Calculated properties

compound	space group	method	result
Li2PdRh2O6	C2/m, no. 12	r2SCAN	distance between the nearest palladium and oxygen atoms 2.01 Å; distance between the nearest rhodium and oxygen atoms 2.02 Å; distance between the nearest lithium and oxygen atoms 2.15 Å
LaNi4Ga6	P-6m2, no. 187	r2SCAN	distance between the nearest nickel and gallium atoms 2.41 Å; distance between the nearest lanthanum and gallium atoms 3.13 Å